DFT results

1. tetragonal AgHg₂AlS₄ in I4̄2m: PET-OMat-S (machine-learned potential) elastic stiffness coefficient c44 25.41 GPa, Poisson's ratio (Voigt–Reuss–Hill average) 0.351, longitudinal acoustic velocity (polycrystalline average) 3.746 km s⁻¹, vt (polycrystal) 1.795 km s⁻¹, ΘD (elastic) 207.8 K
2. rhombohedral Sc₂SbS in R3̄m, with the lattice vectors of Sc₂BiS: hybrid DFT (HSE06) mean density of states in a window of roughly ±0.2 eV centred on EF 0.382 states/eV per atom, mean magnitude of the group velocity on the Fermi surface 5.690 10⁵ m/s, GH 50.73 GPa, VRH Young's modulus 124.2 GPa, elastic stiffness coefficient c11 132.7 GPa, elastic stiffness coefficient c12 34.02 GPa
3. tetragonal ZrPd₅Zn in P4/mmm: SG4 (remark: without LO-TO splitting) highest optical phonon frequency at Γ 252 cm⁻¹
4. trigonal IrSeF in P3m1, with the lattice vectors of IrSF: HSE06+D3 theoretical band-gap energy 2.38 eV
5. tetragonal Mg₄LaAl₃ in P4/mmm: DFT-PBEsol heat of formation -0.10 eV atom⁻¹
6. tetragonal LiLa₂AgO₂S₂ in P4̄m2: DFT-PBEsol V/N 17.5 Å³/atom
7. Ti3VC4 in Cmmm: revTPSS theoretical band-gap energy 0.00 eV
8. monoclinic BiSbSTe₂ in Cm: PET-OMat-S (machine-learned potential) (remark: doubtful: it relaxed to a cell whose proportions differ from the given one's by over 8%; without LO-TO splitting) highest optical phonon frequency at Γ 304 cm⁻¹
9. orthorhombic MgCu₂GeTe₄ in Fmm2: HSEsol theoretical band-gap energy 0.82 eV
10. triclinic MgP₄O₈ in P1̄: DFT-PBEsol median of the energy distribution of optical transitions 6.452 eV
11. Sc2TaNbO8 in Pnc2: MACE-MPA-0 (machine-learned potential) V/N 11.9 Å³/atom
12. Cd2Hg2ZnSe3S2 in Cm: hybrid DFT (HSE06) unit-cell edge length a 14.02 Å, cell parameter along the b axis 4.195 Å, c lattice constant 10.36 Å, mass per unit volume 6.221 g/cm3, mean NN distance 2.524 Å, conventional unit-cell parameter β 119.5 degrees
13. Mg2V3O8 in C2/m, +3% biaxial strain in the (001) plane: hybrid DFT (HSE06) V/N 10.6 Å³/atom
14. triclinic C₁₈H₁₀Cl₂ in P1̄, under 3 GPa: rev-vdW-DF2 theoretical Eg (direct) 1.012 eV
15. Cs3CrO8 in I-42m: BLYP maximum local spin moment 0.969 μ_B
16. Y4Al5Zn in Amm2, -0.5% uniaxial strain along [100]: r2SCAN+SOC theoretical band-gap energy 0.00 eV
17. trigonal AuCo₅Sn₆ in P3̄m1: DFT-PBEsol magnetization M 0.21 Bohr magnetons per atom
18. YMnCoGe2 in I-4m2: DFT (LDA) mean density of states in a window of roughly ±0.2 eV centred on EF 1.012 states/eV per atom, spin polarization near the Fermi level -51.20 %, maximum local spin moment 1.925 μ_B, magnetocrystalline anisotropy energy (positive for an easy axis) -0.002 meV atom⁻¹, MCA energy density (+ easy axis, − easy plane) -0.022 MJ/m³, orbital moment of the most magnetic element 0.022 μ_B
19. cubic niobium mononitride, under 1.5 GPa: hybrid DFT (HSE06) (remark: doubtful) mean density of states in a window of roughly ±0.2 eV centred on EF 0.378 states/eV per atom
20. tetragonal ZrRhAl₅ in P4/mmm, -0.8% (100) biaxial strain: AM05 mean density of states in a window of roughly ±0.2 eV centred on EF 0.323 states/eV per atom
21. trigonal Sn₂TeSe₆ in P3̄1m: r2SCAN+D3(BJ) V/N 26.9 Å³/atom
22. monoclinic Sc₆Bi₂SbS₃ in C2/m, with the lattice vectors of Sc₆Bi₂SbSe₃: r2SCAN+SOC mean density of states in a window of roughly ±0.4 eV centred on EF 0.521 states/eV per atom
23. tetragonal Ag₈Zr in I4/mmm: vdW-DF3-opt1 V/N 17.5 Å³/atom
24. hexagonal BiSF in P6₃mc: PET-MAD-S 1.6+D3(BJ) (machine-learned potential) heat of formation -1.42 eV atom⁻¹
25. trigonal NaZr₂Cl₆ in P3̄1m, with the lattice vectors of NaTi₂Cl₆: hybrid DFT (HSE06) mean density of states in a window of roughly ±0.2 eV centred on EF 0.855 states/eV per atom
26. Pb2As2S3Po2 in P-3m1: r2SCAN+rVV10 elastic stiffness coefficient c33 53.14 GPa, elastic stiffness coefficient c44 22.87 GPa, Poisson's ratio (Voigt–Reuss–Hill average) 0.277
27. tetragonal SrPtCuGa₂ in P4/nmm, +0.5% (001) biaxial strain: PET-MAD-S 1.6 (machine-learned potential) strain energy 0.260 meV atom⁻¹, mean in-plane stress σ∥ (positive = tensile) 0.419 GPa
28. Rb2AgRhF6 in Fm-3m: PET-MAD-S 1.6+D3(BJ) (machine-learned potential) V/N 16.2 Å³/atom
29. monoclinic Ru₃Pt₂Ni in C2/m: DFT (LDA) mean density of states in a window of roughly ±0.2 eV centred on EF 1.188 states/eV per atom
30. WMoSSe3 in P21/m, at 0.5 GPa: vdW-DF2 V/N 22.7 Å³/atom
31. FeNi3S4 in P-43m: MACE-MPA-0 (machine-learned potential) GH 22.87 GPa, VRH Young's modulus 60.69 GPa, elastic stiffness coefficient c11 109.3 GPa, elastic stiffness coefficient c12 32.96 GPa, elastic stiffness coefficient c44 16.01 GPa, Poisson's ratio (Voigt–Reuss–Hill average) 0.327
32. Hf4GaC2Te in P-6m2: DFT (r2SCAN) V/N 16.8 Å³/atom